DFT results

Task: estimate the r2SCAN+rVV10 result for Fm-3m Rh2P(100) on Pm-3m RbCaF3(100), fit 2 (remark: this method failed a lab check: work of separation).
Answer: work of separation per unit area 0.843 J/m²

Q: What does r2SCAN+rVV10 give for cubic NbRuSb(110)/cubic GeTe(110), fit 4?
A: The work of separation per unit area is 1.76 J/m², the shortest interatomic distance across the interface is 2.47 Å and the interface dipole potential step ΔV is -0.371 eV.